Simulation summary

When sulvanite-type Cu$_{3}$NbTe$_{4}$ is calculated with r2SCAN+rVV10, the density is 6.40 g/cm³, the energy above competing phases is -77 meV/atom and the cohesive energy is 3.98 eV/atom.
When Li$_{2}$PtGe (F$\bar{4}$3m) is calculated with r2SCAN, the density is 8.67 g/cm³, the energy above competing phases is -33 meV/atom, the cohesive energy is 3.84 eV/atom and the states at Fermi level is 0.32 per eV per atom.
When MgThTe$_{3}$ (Cmcm) is calculated with r2SCAN+rVV10, the density is 7.00 g/cm³, the energy above competing phases is -15 meV/atom and the cohesive energy is 4.42 eV/atom.
We ran r2SCAN on NbSiSb (P4/nmm) and found that its density is 7.35 g/cm³, its energy above competing phases is -28 meV/atom, its cohesive energy is 5.01 eV/atom and its states at Fermi level is 0.16 per eV per atom.
When CsZnAs (P63/mmc) is calculated with r2SCAN+rVV10, the density is 5.03 g/cm³, the energy above competing phases is -74 meV/atom and the cohesive energy is 2.41 eV/atom.
We ran r2SCAN on ZnGaO(AsO4) (C2/c) and found that its density is 5.06 g/cm³, its energy above competing phases is 33 meV/atom and its cohesive energy is 4.32 eV/atom.
We ran r2SCAN+rVV10 on K$_{4}$MgAs$_{2}$ (R$\bar{3}$m) and found that its density is 2.05 g/cm³, its energy above competing phases is 92 meV/atom and its cohesive energy is 2.20 eV/atom.
When Sr4Ti5P2O9 (P4/mbm) is calculated with r2SCAN, the density is 4.82 g/cm³, the energy above competing phases is 16 meV/atom, the cohesive energy is 6.05 eV/atom and the states at Fermi level is 0.31 per eV per atom.
When HgSiF6 (R-3) is calculated with r2SCAN, the density is 5.71 g/cm³, the energy above competing phases is -21 meV/atom and the cohesive energy is 4.04 eV/atom.
We ran r2SCAN+rVV10 on MoSi$_{2}$P$_{2}$Te$_{2}$ (P$\bar{6}$m2) and found that its density is 4.90 g/cm³, its energy above competing phases is 72 meV/atom and its cohesive energy is 4.19 eV/atom.
When La$_{2}$YbRh$_{2}$ (Cmmm) is calculated with r2SCAN, the density is 8.19 g/cm³, the energy above competing phases is 68 meV/atom, the cohesive energy is 4.78 eV/atom and the states at Fermi level is 0.93 per eV per atom.
When NaCaYCdF$_{8}$ (I$\bar{4}$m2) is calculated with r2SCAN, the density is 4.38 g/cm³, the energy above competing phases is 10 meV/atom and the cohesive energy is 4.96 eV/atom.